DFT results

- WCu [Pm-3m, cubic]: EAM (force field) average volume per atom 14.0 Å^3/atom
- HfTa2CN2 [P3m1]: optB88-vdW (remark: doubtful: it includes the strain energy of another functional's geometry) formation energy per atom -1.31 eV/atom
- Sr5In4Al [P4/mmm]: DFT-PBE N(E) within ~0.2 eV of E<sub>F</sub> 0.555 states/eV per atom
- GeSi7 [P-43m]: DFT (LDA) calculated E<sub>g</sub>^dir 0.380 eV
- PbO (plumbous oxide) [P4/nmm, tetragonal], cell parameters taken from SnO: PBE+D3(BJ) average distance from each atom to its closest neighbor 2.284 Å, average distance from the Pb site to its 4 nearest neighbors 2.284 Å
- PbSi<sub>4</sub>Ge<sub>5</sub> [I-4m2, tetragonal], -1% equibiaxial strain in (001): DFT (r2SCAN) average volume per atom 22.8 Å^3/atom
- ordered In<sub>0.75</sub>Ga<sub>0.25</sub>Te<sub>0.5</sub>Se<sub>0.5</sub> [C2, monoclinic], +1.5% equibiaxial strain in (010): DFT-PBEsol strain energy E<sub>s</sub> 2.209 meV atom⁻¹, average in-plane normal stress (+ tensile, − compressive) 0.863 GPa
- WMo<sub>2</sub>S<sub>4</sub>Se<sub>2</sub> [P3m1, trigonal], uniaxially strained by +0.75% along [1-100]: rev-vdW-DF2 ⟨ε<sub>⊥</sub>⟩ -0.180 %